According to r2SCAN, a neutral N interstitial in LaPt4Zn (F-43m) (24-atom cell) has a largest shift of a host atom of 0.502 Å.
At the PBEsol level, Ca8Rh (Fm-3m) shows a shear modulus (Hill average) of 8.84 GPa, a Young's modulus (Hill average) of 23.06 GPa, an elastic constant C11 of 26.89 GPa, an elastic constant C12 of 15.89 GPa, an elastic constant C44 of 12.16 GPa and a Poisson's ratio (Hill average) of 0.303.